Simulation summary

When a freestanding sheet of BiSbI6 (uniaxially strained by -2% along a shortest lattice vector) is calculated with PBE, the electron effective mass is 0.49 m_e.